With r2SCAN+rVV10, we obtain for Ba₂ZnAs₂ (barium zinc arsenide) (space group Ibam) a density of 5.39 g/cm³, an energy above competing phases of -57 meV/atom and a cohesive energy of 3.62 eV/atom. Calculations on a neutral Vac_Pt center in BaPt₃Au₂ intermetallic (space group P6/mmm) with r2SCAN with the RPA's correction yield an energy of a vacancy of Pt with the RPA's correction of 1.40 eV. Calculations on Cd₂ZnTe₃ (cadmium zinc telluride) (space group Cc) with r2SCAN+rVV10 yield a formation energy of -0.5 eV/atom. With the study of doping limits (r2SCAN+rVV10, against HSE06's band edges), we obtain for tetragonal TlInSe2 (space group I4/mcm) a n-type doping limit below the conduction-band bottom of -0.22 eV. Calculations on Sc3AgS (space group Pnma) with r²SCAN yield a formation energy of -0.9 eV/atom. Calculations on a Cuᵢ center in La₄Ga₆O₁₅ (lanthanum gallium oxide) (space group Ima2) with r2SCAN, against HSE06's band edges yield a defect's donor level, below the conduction-band bottom of 1.18 eV, a defect's deepest level, from the nearer band edge of 2.16 eV and a defect's acceptor level, above the valence-band top of 3.55 eV. With PBEsol, we obtain for NaTa₃N₅ (sodium tantalum nitride) (space group Cmcm) a formation energy of -1.1 eV/atom. With r²SCAN, we obtain for Mg16Hf7TcO32 (space group C2/m) a volume of 13 Å³/atom. With vdW-DF-cx, we obtain for Bi₂MgTe₄ (bismuth magnesium telluride) (space group R3̄m) a density of 7.10 g/cm³ and an energy above competing phases of 2 meV/atom. With r²SCAN, we obtain for TiCrAs₂ (titanium chromium arsenide) (space group P3̄m1) a largest atomic moment of 2.89 μB, a magnetisation of 0.00 T, a size of the spin polarisation at Fermi level of 0.00 % and a lead of parallel spins over the best other order of -35 meV per magnetic atom. With r²SCAN, we obtain for the (111) facet of Zr₄NbGa₃ intermetallic (space group I4/mcm) a surface energy of 1.9 J/m2. Calculations on Rb₂Tl₂V₂O₇ (rubidium thallium vanadium oxide) (space group P3̄m1) with r2SCAN+U yield a density of 5.35 g/cm³ and an energy above competing phases of 103 meV/atom. With r²SCAN, we obtain for YIrGa intermetallic (space group Pnma) an elongation of the equilibrium shape of 1.03, a flatness of the equilibrium shape of 1.126, a share of the equilibrium shape on its main form of face of 24 %, a mean surface energy of the equilibrium shape of 1.40 J/m², a formation energy of a 5 nm particle of -0.736 eV per atom and a sphericity of the equilibrium shape of 0.96. With HSE06 with spin-orbit coupling, we obtain for LaNbO₆Te (space group P1̄) an excess of the least direct gap over the band gap by HSE06 with spin-orbit coupling of 0.04 eV and a narrowing of HSE06's band gap by spin-orbit coupling of 0.03 eV. Calculations on GeS₄Sr₃ (space group Pmn2₁) (element: S) with r2SCAN, initial state alone yield a mean initial-state estimate of the S 2p3/2 binding energy of 159.76 eV and a range of the initial-state estimates of S 2p3/2 over the sites of 0.48 eV. Calculations on Ca₂Pt₇InAs₃ (calcium platinum indium arsenide) (space group I4̄m2) with r²SCAN yield a shear modulus of 40 GPa and a Young's modulus of 110 GPa. With r2SCAN+rVV10, we obtain for Li₂Ca₃Zn₂P₄ (lithium calcium zinc phosphide) (space group C2/m) a magnetic moment of 0.0 μB/atom. With r²SCAN, we obtain for the (801) facet of Fe₁₃Ge₂ (iron germanide) (space group C2/m) a work function of 4.7 eV. Calculations on TlPd₂Se₃ (thallium palladium selenide) (space group P3̄m1) with r2SCAN+rVV10 yield a shear modulus of 19 GPa and a Young's modulus of 49 GPa. Calculations on the Cs₂GeSe₃(111̄) surface (space group C2/m) with the study of adsorption in HSE06 (starting from r2SCAN+rVV10's structures) yield an adsorption energy of H by HSE06 of 1.02 eV. With r²SCAN, we obtain for Mg2Ag6In (space group P42/mnm) a shear modulus of 24 GPa and a Young's modulus of 66 GPa. Calculations on the (061) facet of Fe₇Ni₅ intermetallic (space group Cmmm) with r²SCAN yield a work function of 4.8 eV. Calculations on the chalcopyrite BCuSe₂(110) surface with DD-RSH-CAM, as a correction to r2SCAN+rVV10 yield an ionisation energy by DD-RSH-CAM of 5.58 eV and an electron affinity by DD-RSH-CAM of 2.96 eV. Calculations on Sr24MgIr7O48 (space group P-1) with HSE06 yield a density of 6.20 g/cm³ and an energy above competing phases of 53 meV/atom. Calculations on Sr₂Sc₂Sn₂O (strontium scandium tin oxide) (space group I4/mmm) with r2SCAN+rVV10 yield a bulk modulus of 58 GPa. With r²SCAN, we obtain for the (100) surface of Sr8Bi5As (space group I-4) an adsorption energy of whole N2 in r2SCAN of -0.20 eV. Calculations on Mg₄SeTe₃ (space group P4̄3m) with r2SCAN+rVV10 yield a volume of 31 Å³/atom. With r2SCAN+rVV10, we obtain for NiBi₂ intermetallic (space group C2/m) a shear modulus of 21 GPa and a Young's modulus of 57 GPa. With r2SCAN+rVV10, we obtain for Sn₅Se₄ (tin selenide) (space group P2₁/c) a formation energy of -0.3 eV/atom. Calculations on F₄₀InMg₈Sb₇ (space group P1) with r²SCAN yield a density of 4.21 g/cm³, an energy above competing phases of 46 meV/atom and a cohesive energy of 4.27 eV/atom. Calculations on AcBiO₃ (actinium bismuth oxide) (space group P2₁/c) with r2SCAN+rVV10, harmonic yield a lowest optical phonon at Γ (negative if imaginary) by r2SCAN of -29 cm⁻¹, a highest phonon at Γ without the LO shift by r2SCAN of 588 cm⁻¹, a lowest phonon among the waves that double the cell (negative if imaginary) by r2SCAN of -67 cm⁻¹, a most imaginary phonon (negative, or 0 if there is none) by r2SCAN of -67 cm⁻¹ and a top of the phonon spectrum by r2SCAN of 599 cm⁻¹. Calculations on the (100) facet of CaNb₃₁N₃₂ (calcium niobium nitride) (space group Pm3̄m) with r²SCAN (remark: perhaps lowered by a distortion) yield a surface energy of 1.1 J/m2.